Calculated properties

PBEsol+D3 run on RbLaSe2 [R-3m] finished: bulk modulus = 37 GPa
PET-OMat-S (machine-learned potential) run on cubic Pd₃Sb [Pm-3m, No. 221] finished: formation energy = -0.4 eV per atom
MACE-MPA-0 (machine-learned potential) run on monoclinic In₂Ga₂BAs₅ [Cm, No. 8], -1% uniaxial deformation along [100] finished: volume = 24 Å³ per atom
GGA-PBEsol run on Nb5C4N [R-3m] (remark: without LO-TO splitting) finished: highest zone-center phonon frequency = 662 cm⁻¹